{"compound": "ScAu6Zn", "space_group": "P4/mmm, no. 123", "system": "in the unit cell of TiAu6Zn", "method": "DFT-r2SCAN", "remark": "doubtful: it relaxed to a cell whose proportions differ from the given one's by over 8%", "density of states within about 0.2 eV of the Fermi level [states/eV per atom]": 0.395}
{"compound": "Nb5MoCo4", "space_group": "P4/mmm", "system": "-1% biaxial strain in the (001) plane", "method": "DFT-r2SCAN", "density of states within about 0.2 eV of the Fermi level [states/eV per atom]": 1.106, "energy relative to the unstrained cell [meV/atom]": 3.969, "mean in-plane stress, positive in tension [GPa]": -3.858}